Computed values

r2SCAN meta-GGA predicts that cubic perovskite NaTaO3 has a density of 6.82 g/cm³, an energy above competing phases of 24 meV/atom and a cohesive energy of 6.39 eV/atom. Measurements on NaTaO3 (perovskite type, Pnma) find a density of 7.119 g/cm³ (X-ray cell volume).

r2SCAN meta-GGA predicts that BaAu2SnSe4 (P-421c) has a density of 6.82 g/cm³, an energy above competing phases of 24 meV/atom and a cohesive energy of 3.61 eV/atom.

r2SCAN meta-GGA gives Nb3 O20 V7 (Cm) a density of 5.04 g/cm³, a cohesive energy of 6.38 eV/atom and a states at Fermi level of 0.08 per eV per atom.

r2SCAN meta-GGA predicts that Hg2 Mg1 O2 (R-3m) has a density of 9.63 g/cm³, an energy above competing phases of 53 meV/atom and a cohesive energy of 2.96 eV/atom.

rev-vdW-DF2 predicts that Ge1 Mo1 Si1 (P4/nmm) has a density of 7.57 g/cm³, an energy above competing phases of 26 meV/atom and a states at Fermi level of 0.12 per eV per atom.

r2SCAN meta-GGA gives Al3 Au2 Ge1 (Pn-3m) a density of 8.23 g/cm³, an energy above competing phases of 89 meV/atom, a cohesive energy of 3.87 eV/atom and a states at Fermi level of 0.27 per eV per atom.

DFT (PBEsol) gives Nb6 O1 (C2/m) a density of 8.50 g/cm³, an energy above competing phases of 29 meV/atom and a states at Fermi level of 0.63 per eV per atom.

r2SCAN meta-GGA gives Na3AgMo2O8 (R-3m) a density of 4.33 g/cm³, an energy above competing phases of 2 meV/atom and a cohesive energy of 4.87 eV/atom.